[OFR2] ordered SrMgSi₀.₅Ge₀.₅ [P2₁/m] (remark: doubtful: it includes the strain energy of another functional's geometry): heat of formation = -0.53 eV atom⁻¹
[HSE06 hybrid DFT] AlV₃ [P6₃/mmc]: heat of formation = -0.14 eV atom⁻¹
[r2SCAN+rVV10] AuAlOSe [P4/nmm]: heat of formation = -1.00 eV atom⁻¹
[HSE06 hybrid DFT] CuLaSb [P6₃/mmc]: heat of formation = -0.99 eV atom⁻¹
[r2SCAN meta-GGA] Pb₃Ge₅Se₂Te₆ [Cm] (remark: doubtful: it includes the strain energy of another functional's geometry): heat of formation = -0.20 eV atom⁻¹
[r2SCAN meta-GGA] Ag₂UBa₂S₅ [C2/m]: heat of formation = -1.66 eV atom⁻¹
[SCAN] ordered TiCo₂In₀.₅Al₀.₅ [P4/mmm] (remark: doubtful: it includes the strain energy of another functional's geometry): heat of formation = -0.42 eV atom⁻¹
[GGA-PBEsol] ordered Hf₀.₅Zr₀.₅CuGa [P6̄m2], P6̄m2 site ordering, fraction of unlike pairs = 75%: heat of formation = -0.46 eV atom⁻¹